Crystal  Functional  Remark  Adsorption energy from the free atom, in one structure with a surface group's bond to H opened [eV]
lone Mg adatom on the CH₃-terminated Si(111) surface, one CH₃ per top-layer Si atom  r²SCAN+rVV10  this method missed its lab check on metal adatoms  0.023